Calculated properties

Formula & Symmetry & Case & Theory & Remark & Result \\
\hline
orthorhombic LaMoO3 & Pnma & temperature: 300, mass of: La, mass: 88.9 & Boltzmann equation in the hybrid HSE06, with La's mass set to 88.9 & without scattering by spins & average lattice thermal conductivity at 300 K from the Boltzmann transport equation (HSE06, mass of one element changed) 5.45 W/mK; κL along the highest-κL direction with one element's mass modified (BTE, HSE06, 300 K) 5.78 W/mK; smallest principal value of the HSE06 BTE lattice thermal conductivity tensor at 300 K with the mass of one element artificially altered 4.96 W/mK; κph along the most conductive direction divided by κph along the least conductive at 300 K (Peierls–Boltzmann equation, HSE06, one element's mass artificially changed) 1.16; average isotopically pure lattice thermal conductivity at 300 K (BTE, HSE06, atomic mass of one element changed) 5.50 W/mK; HSE06 phonon BTE thermal conductivity in the a direction at 300 K with a modified mass for one atomic species 5.60 W/mK \\
CuAsS2 & Pnma & - & HSE06+D3 & - & calculated band gap 1.43 eV \\
orthorhombic zinc chromate(VI) & Cmcm & - & ensemble Monte Carlo (on r2SCAN's valleys corrected by HSE06) & - & drift velocity of electrons in an electric field of 300 kV/cm 0.27 10⁷ cm/s \\
Ta2Sn & I4/mmm & (103) surface & r2SCAN+rVV10 & - & work function Φ 4.46 eV \\
Pt2Mo-type MoNi2(015) & - & spin-restricted & r2SCAN+rVV10 & - & surface energy γ 3.29 J/m^2 \\
wurtzite-derived magnesium germanium nitride(010) & - & - & r²SCAN & - & surface energy γ 1.87 J/m^2 \\
tetragonal TiAg2 & P4/nmm & - & r²SCAN & - & E_f -0.03 eV/atom \\
rhombohedral KPd2O3 & R-3m & temperature: 300 & HSE06 & - & HSE06 κph(300 K) along the crystallographic c axis from the Peierls–Boltzmann equation 2.71 W/mK \\
Tl2Se3 & C2/c & - & HSE06 & - & calculated band gap 1.10 eV \\
trigonal Rb2Tl4O7 & P-31m & - & r2SCAN+rVV10 & - & calculated band gap 0.42 eV \\
BeSnP2 & I-42d & - & r2SCAN+rVV10 & - & highest Γ-point phonon frequency without LO–TO splitting 578 cm^-1; scattering efficiency S of the strongest band at Raman shifts from 700 to 1400 cm⁻¹ 0.0 10⁻⁹ per cm and steradian; Raman efficiency summed over all non-longitudinal modes between 700 and 1400 cm⁻¹ 0.0 10⁻⁹ per cm and steradian \\
orthorhombic Nd4CS2 & Cmmm & - & r2SCAN+rVV10 & - & volume 25.7 Å^3/atom \\
tetragonal ZrCuGe2 & P4/nmm & - & r²SCAN & - & calculated band gap 0.00 eV \\
orthorhombic Sc2CoP & Amm2 & - & r²SCAN & - & rms Fermi velocity 2.76 10⁵ m/s; Drude plasma frequency for E ∥ a 1.83 eV; ωp,b 3.16 eV; ωp,c 1.64 eV \\
hexagonal Tb2OSeF2 & P63/m & - & r²SCAN & 4f moments left out & net magnetic moment μ 0.00 μB per atom \\
cubic Ta3AlC & Pm-3m & - & r²SCAN & the magnetic order is undecided & maximum local magnetic moment 0.14 μ_B; saturation magnetisation μ_0M_s 0.17 T; magnitude of the spin polarisation of the Fermi-level density of states 4 %; E(lowest non-FM order) − E(FM) 3 meV per magnetic atom \\
trigonal Mg2ZnP2 & P3m1 & - & evGW0 & - & calculated band gap 1.96 eV \\
tetragonal PbPr2Se4 & I-42d & - & HSE06 & without LO-TO splitting & maximum zone-center phonon frequency (no LO-TO splitting) 174 cm^-1 \\
triclinic Cs4In2S5 & P-1 & - & r2SCAN+rVV10 & - & compression modulus 20 GPa \\
orthorhombic MnGaAl & Amm2 & - & r²SCAN & - & maximum local magnetic moment 2.38 μ_B; saturation magnetisation μ_0M_s 0.00 T; magnitude of the spin polarisation of the Fermi-level density of states 0.00 %; E(lowest non-FM order) − E(FM) -34 meV per magnetic atom \\
orthorhombic Cu2MgSiSe4 & Pmn21 & - & r2SCAN, quasi-harmonic to first order & - & r2SCAN-calculated average linear thermal expansivity at T = 300 K 9.9 10⁻⁶/K; mean linear CTE (300–1000 K, r2SCAN) 10.6 10⁻⁶/K; r2SCAN-calculated mean Grüneisen constant at 300 K 1.10; thermal pressure coefficient αK_T at 300 K calculated with r²SCAN 1.90 MPa/K; r2SCAN a-axis CTE at 300 K 9.4 10⁻⁶/K; r2SCAN b-axis CTE at 300 K 12.5 10⁻⁶/K \\
rhombohedral CaNi3(CO3)4 & R32 & - & r2SCAN+U & - & volume 10.0 Å^3/atom \\
tetragonal ZrTaC2(100) & I41/amd & - & r²SCAN & - & work function Φ 3.24 eV \\
trigonal Mg2VO3 & P-3m1 & - & r2SCAN+U & - & stabilisation energy of spiral magnetic order with respect to the lowest-energy collinear order 9.7 meV per magnetic atom; magnitude of the spin-spiral wave vector q 805 ° per nm; modulation period of the spiral spin structure 4 Å; deviation from collinearity of the nearest mutually rotated spins in the spin spiral 60 ° \\